Simulation summary

According to r2SCAN-D4//ωB97X-D3(BJ), the gas-phase reaction WBr5 + HI → WBr4I + HBr (remark: the same calculation in ωB97M-V missed its lab check on transition metals' reaction enthalpies; strong spin-orbit coupling is left out) has a molar reaction enthalpy Δ$_{r}$H at T = 298 K of 1.5 kJ mol⁻¹.
At the hybrid DFT (HSE06) level, the Ga–vacancy complex (Ga$_{Hf}$–V$_{O}$) in HZO (HfZrO$_{4}$) [Pc] (on the O site with 2 Hf + 1 Zr neighbours at a mean 2.11 Å, net spin 1 μB at charge 0 and 0 μB at charge -1) (remark: one charge is never the lowest (negative U); one vibration describes it poorly; the host also self-traps holes; such barriers missed their lab check, and real ones can be far lower) shows a classical barrier to hole trapping by the defect in charge state -1, from configuration-coordinate curves of 0.81 eV and an activation barrier for capture of a hole at charge -1, Marcus model of 0.43 eV.
According to DFT (r2SCAN), Sb diffusion along the Σ5 (310)[001] symmetric tilt grain boundary in fcc Rh (remark: this method missed its lab check) has an E$_{seg}$ relative to the most stable bulk Rh site (negative = bound) of -0.66 eV.
According to r2SCAN+rVV10, AlN(0001), with three F for every four top Al atoms (1.00 nm² cell) (remark: the polar slab has an unscreened field) has an E$_{VBM}$ − E$_{vac}$ for the upper half of the slab of -8.36 eV and a LUMO level of the upper half of the slab relative to vacuum of -3.70 eV.
According to HSE06-D3(BJ)//r2SCAN+rVV10, the reaction Al* + F* + CH3SH(g) → Al(SCH3)* + HF(g) at a top Al atom (originally bonded to 3 O and 3 F) on F-terminated α-Al$_{2}$O$_{3}$(0001) (15.3 F/nm²) (1.37 nm² cell) (remark: not checked against measurements) has a reaction energy of the ligand uptake step of 1.36 eV.
At the DFT (r2SCAN) level, the O atom (of those within 4 Å) whose 1s level changes most at an O vacancy holding one H (charge -1; with two electrons trapped on metals) in low-density a-InGaZnO$_{4}$ model with ρ = 5.24 g·cm⁻³ (remark: such values missed their lab check; a learned potential made the glass; some sites may ionize in a larger cell; some sites include a lasting rearrangement of the glass; most sites are probably less stable than at charge +1) shows a mean magnitude of the ¹⁷O quadrupolar coupling constant C_Q over the 4 sites coordinated by 2 In and 1 Ga of 5.10 MHz, a mean magnitude of the ¹⁷O quadrupolar coupling constant C_Q over the 4 sites coordinated by 2 In and 2 Zn of 2.51 MHz and a magnitude of the ¹⁷O quadrupole coupling constant C_Q (e²qQ/h), mean of 5 sites bonded to 1 In, 1 Ga and 1 Zn of 4.81 MHz.
According to LAK on r2SCAN geometries, a Ga atom (with a share of the trapped electrons; neighbours O at 1.93, 1.98 and 1.98 Å; nearest metal In at 2.66 Å; 1.83 Å from the defect) at an O vacancy (charge 0; the missing O was bonded to 1 In and 2 Ga; nearest metals In at 1.8 Å, Ga at 1.8 Å, Ga at 3.0 Å, Ga at 3.1 Å and Ga at 3.5 Å) in amorphous oxide of In and Ga in the atomic ratio 1:5 (remark: such values missed their lab check; a learned potential made the glass; the sign means little, as η is near 1) has a gallium-71 quadrupolar coupling C_Q of -24.6 MHz and an EFG asymmetry parameter η of 0.99.
At the DFT (r2SCAN) level, titanium interstitial in amorphous HfSiO$_{4}$ (charge +1, mean over cells' lowest sites) (remark: this method missed its lab check; a learned potential made the glass; charge or spin leaves the guest in some cells) shows a nearest-neighbor distance of Ti of 2.01 Å.
At the rev-vdW-DF2 level, HCOOH* → HCOO* + H* on Mo(110) precovered with 1.8 CH$_{2}$CHCHCH$_{2}$/nm² (1.12 nm² cell) (remark: this method missed its lab check on clean surfaces' barriers; the layer has a lower arrangement that the search missed) shows a transition-state energy relative to the adsorbed reactant of 0.52 eV, a reverse barrier referenced to the products adsorbed separately of 1.97 eV and a transition-state energy relative to that on the clean surface, both referenced to the gas phase of -0.02 eV.
According to HSE06 on r2SCAN geometries, an In atom (neighbours O at 2.14, 2.16, 2.19, 2.24 and 2.46 Å; H at 1.87 Å; nearest metal Zn at 2.97 Å; 1.87 Å from the defect) at an O vacancy holding one H (charge 0; as H on metal; the missing O was bonded to 3 In and 1 Zn; nearest metals Zn at 1.9 Å, In at 2.0 Å, In at 2.3 Å, In at 2.6 Å and Zn at 3.7 Å) in amorphous In-Ga-Zn oxide (In:Ga:Zn = 1:1:2) (remark: a learned potential made the glass; it may ionize in a larger cell; this form is never the stable one in HSE06) has a l = 0 component of the spin population in the atom's PAW augmentation sphere of 0.044 electrons, a p-orbital spin population in the atom's PAW sphere of 0.029 electrons and a l = 2 spin population in the atom's PAW augmentation sphere of 0.006 electrons.
According to ωB97M-V/C-PCM//B3LYP-D4, the aqueous oxidation of the Si-C bond of Si(OH)2F-CH3 (a cluster model of a low-k organosilicate) by H2O2 (3 further explicit waters, etchant at 1 mol/L, multistep oxidation) (remark: this method missed its lab check; the change with temperature is unreliable; probably too high, as this functional overestimates saddles with a long O-O bond) has a log10 of the Eyring rate constant per bond (s⁻¹) at 80 °C and 1 M etchant of -12.0.
According to transition-state theory on r2SCAN+rVV10, a single Zn adatom on Si(100)-(2×1), with one OH and one H on each dimer, and every OH on the same side of the row (remark: this method missed its lab check on barriers; the adatom is only metastable, as it can react with the surface) has a hop frequency per pathway in the easiest direction at 25 °C of 1.7e+09 s⁻¹, a hop frequency per pathway in the easiest direction at 100 °C of 9.4e+09 s⁻¹, a hop frequency per pathway in the easiest direction at 250 °C of 6.7e+10 s⁻¹ and a hop frequency per pathway in the easiest direction at 400 °C of 2e+11 s⁻¹.
According to r2SCAN+rVV10, a C atom (in C4H11O3Ti; bonded to 2 H, O and C; one of 2 alike) of the adsorbed product of the step O-Ti(OEt)3* + H2O → O-Ti(OH)(OEt)2* + EtOH (earlier: Ti(OEt)4 monomer binds at O-H and loses OEt as EtOH) on hydroxylated anatase TiO2(001), with 4.7 terminal OH per nm² (coverage 0.78 per nm²) (remark: the real surface's full reconstruction is left out; the product may have lower forms) has a bond distance R(C–H) of 1.10 Å, a bond distance R(C–O) of 1.41 Å, a d_C-C of 1.51 Å and a z − z(top heavy atom of the adsorbate-free surface) of 2.9 Å.
At the RPBE//r2SCAN+rVV10 level, the ligand transfer F* + Zn(CH3)2 → CH3* + ZnF(CH3), which hands CH3 to a top Zr atom (originally bonded to 6 F) on β-ZrF4(100) (1.54 nm² cell) (remark: not checked against measurements) shows an adsorption energy before reaction (negative if bound) of 0.56 eV, a reaction energy from the separated reactants to the separated products of 1.38 eV, an energy of the adsorbed product state with respect to the separated reactants of 0.63 eV and a desorption energy of the product molecule of 0.76 eV.
At the HSE06 ΔSCF on r2SCAN+rVV10 geometries level, a surface Zn atom (bonded to 3 O, and to O of the adsorbate; level with the adsorbate-free surface's top heavy atom) beside intact adsorbed MeOH on bare w-ZnO(10$\bar{1}$0) (coverage 0.75 per nm²) shows a Zn 2p3/2 BE shift from the substrate signal of 0.20 eV.
According to rev-vdW-DF2, an ordered monolayer of the thiol C18H38S (R-SH → RS* + ½ H2, R = octadecyl) on bare CoSi2(111), ending in a Si-Co-Si trilayer (remark: not checked against measurements; a small difference, which magnifies errors) has an energy change per molecule added on taking the packing density from 3.28 to 4.10 per nm² (negative if energy is released) of -2.4 eV and an energy change per molecule added on taking the packing density from 4.10 to 5.47 per nm² (negative if energy is released) of 2.7 eV.
At the DFT (r2SCAN) level, polar o-Hf$_{0.5}$Zr$_{0.5}$O$_{2}$ with 3.12% of the cations replaced by Sr and 1.56% of the O sites left vacant as compensation ((111) film at +1% biaxial strain, one quasi-random Zr16Hf15SrO63 cell, uniform polarization reversal through the tetragonal structure) (remark: the same calculation in r2SCAN+rVV10 missed its lab check; real films switch at far lower fields) shows a forward intrinsic coercive field (maximum-slope estimate from the switching path) of 10.3 MV/cm and an E$_{c}$,int from the path's maximum slope, backward direction of 7.0 MV/cm.
At the HSE06 on r2SCAN geometries level, an O atom (bonded to 1 Ga and 2 Zn; 3.84 Å from the defect) at interstitial H (charge +1; as a hydroxyl; nearest metals Zn at 2.3 Å, Zn at 2.4 Å, Zn at 2.5 Å, Ga at 2.8 Å and Zn at 2.8 Å) in amorphous InGaZnO_x (In/Ga/Zn molar ratio 1/3/6) (remark: such values missed their lab check; a learned potential made the glass) shows a NQCC C_Q for ¹⁷O of -4.67 MHz.
According to harmonic transition-state theory on r2SCAN+rVV10//rev-vdW-DF2, the reaction Cu(P(CH3)3)(Cp)* + H* → Cu(P(CH3)3)* + CpH* on Al/Cu-terminated θ-CuAl2(101) (remark: the same calculation in rev-vdW-DF2 missed its lab check on barriers; only an estimate, as no saddle converged) has a common logarithm of the rate constant of the back reaction in s⁻¹ per site, at 300 °C and unit coverages of 2.1.
At the LAK on r2SCAN geometries level, an O atom (bonded to 1 Ga and 3 Zn; 3.11 Å from the defect) at interstitial H (charge -1; as a hydroxyl; nearest metals Ga at 2.3 Å, Zn at 2.4 Å, Ga at 2.6 Å, Ga at 2.7 Å and Zn at 2.8 Å) in amorphous Ga-Zn oxide (Ga:Zn = 1:2) (remark: such values missed their lab check; a learned potential made the glass; it may ionize in a larger cell; metals trap two of the electrons, and in HSE06 such forms are almost never as stable as charge +1; the sign means little, as η is near 1) shows a NQCC C_Q for ¹⁷O of -1.05 MHz.
According to r2SCAN+rVV10, the reaction Si-H + CH3OH → Si-OCH3 + H2 of one molecule with one Si-H bond in H$_{12}$Si$_{108}$ model of a-Si:H with 10% H (lowest found in a search over such bonds) (remark: this method missed its lab check on reaction energies; a learned potential made the glass; some cells of the glass have a lower form) has a reaction energy (relative to the gas-phase molecule and pristine glass, by-product in the gas phase, negative if exothermic) of -0.81 eV.
At the rev-vdW-DF2 level, the reaction Mo((CH3)3CN)2(N(CH3)2)2* → Mo(CH3C(CH2)(CH3)N)((CH3)3CN)(N(CH3)2)2* + H* on Si-terminated tetragonal MoSi2(112) precovered with 4.8 Cl per nm² (1.65 nm² cell) (remark: this method missed its lab check on clean surfaces' barriers; the surface itself rearranges; the layer rearranges into a higher form than its reference, and a lower one may exist; it binds differently on the clean surface) shows a transition-state energy relative to that on the clean surface, both referenced to the gas phase of 1.60 eV.
According to HSE06 on r2SCAN geometries, Nb-doped α-Ga$_{2}$O$_{3}$ (R-3c) with 6.25% of the Ga sites substituted (2.6×10²¹ cm⁻³) (periodic array of neutral dopants, at the undoped r2SCAN lattice, no spin-orbit coupling) (remark: not checked against measurements; other states lie between the host-like edges) has a theoretical lowest unoccupied minus highest occupied band energy in the doped supercell over the k-point set of 0.640 eV.
At the ωB97M-V/SMD//B3LYP-D4 with 12 explicit outer waters plus a DLPNO-CCSD(T) correction found without them level, the aqueous equilibrium [Sb(OH)6]⁻ + C3H4O4 ⇌ [Sb(C3H2O4)(OH)4]⁻ + 2 H2O (ligand, in any protonation state: malonate) (remark: not checked against measurements, and ωB97M-V/SMD's mean absolute error on binding constants is 2.5 log units) shows a log10(K$_{eq}$) at T = 25 °C of 5.7.
At the HSE06 on r2SCAN geometries level, a Ga atom (bonded to 5 O; 3.67 Å from the defect) at an O vacancy (charge 0; the missing O was bonded to 3 Ga; nearest metals Ga at 1.4 Å, Ga at 1.6 Å, Ga at 2.3 Å, Ga at 3.1 Å and Ga at 3.6 Å) in amorphous Ga2O3 (remark: such values missed their lab check; a learned potential made the glass) shows a gallium-71 quadrupolar coupling C_Q of 9.5 MHz.
According to binary-encounter-Bethe (BEB) theory on G0W0 levels//ωB97X-D3(BJ), gaseous tBuCl (name: tert-butyl chloride) (remark: not checked against measurements) has an electron ionization (EI) cross-section peak energy of 72 eV.
At the PBEsol on HSE06 geometries level, Co on C's site in C [Fd-3m] (charge -1, spin 1, about C3v symmetry, nucleus: C with 4 C at 1.51 to 1.55 Å, 2.6 Å from the atom with the most spin, mean of 3 alike) shows an A$_{iso}$(¹³C) of 4.79 MHz, a ¹³C anisotropic hyperfine parameter b (A∥ = a + 2b) of 0.88 MHz and a spin density integrated over the atom's Voronoi cell of 0.014 electrons.
According to DFT-PBEsol, CdSe [P63mc] (wurtzite structure, in shear on (0001) along [1-100], other stresses relaxed) (remark: not checked against measurements) has an engineering shear strain γ at the ideal shear strength of 24.5 %.
At the PBE0-D3(BJ)/SMD//B3LYP-D4 level, the aqueous reaction H2O2 + H4O4Si2 (SMILES O[Si]1(O)O[SiH2]O1) → Si(OH)2(OOH)(OSiH2OH) (undissociated molecules at 1 mol/L in pure water, no explicit solvent) (remark: checked against only a few measurements) shows a ΔG of reaction (25 °C) of -53.8 kJ mol⁻¹.
According to r2SCAN on r2SCAN+rVV10 geometries, a C atom (bonded to 2 F and C, and to Ge of the surface; C-F 1.37 Å, C-C 1.50 Å, C-surface Ge 2.05 Å) of intact adsorbed hexafluorobutadiene on bare Ge(100), with buckled dimers (p(2×2)) (coverage 0.78 per nm²) has a ground-state Bader charge of C of 0.97 e, a final-state Bader charge of C, including the core-hole charge of 0.18 e and a core-hole-induced increase in the adsorbate's Bader electron count (overestimates CT) of 0.50.
At the ωB97M-V/SMD//B3LYP-D4 level, aqueous-phase silicon–nitrogen bond hydrolysis assisted by NH$_{3}$ in silicon nitride modeled as the Si(NH$_{2}$)F$_{2}$-NHSiH$_{3}$ cluster (3 further explicit waters, etchant at 1 mol/L, an alternative to the lowest path found, associative path) (remark: this method missed its lab check; ωB97M-V's Si-N barriers are far below those from measured etch rates) shows a Gibbs free energy of activation ΔG‡ at 25 °C for the greatest climb from the reactants or any previously reached minimum of 46.7 kJ mol⁻¹.
At the DD-r2SCAN level, vanadium (V, which isn't a vacancy) on Al's site in rhombohedral LaAlO3 [R-3c] (net spin 1 μB at charge +1 and 2 μB at charge 0) (remark: such values missed their lab check) shows a lattice relaxation energy in charge state +1, starting from the relaxed structure of charge state 0 of 1.06 eV, a Huang–Rhys S of the final charge state +1 after a vertical transition at the geometry of charge state 0 of 21, an effective phonon energy at charge +1, +1/0 configuration coordinate of 43 meV, a lattice relaxation energy in charge state 0, starting from the relaxed structure of charge state +1 of 1.08 eV, a Huang–Rhys S of the final charge state 0 after a vertical transition at the geometry of charge state +1 of 22 and an effective phonon energy at charge 0, +1/0 configuration coordinate of 42 meV.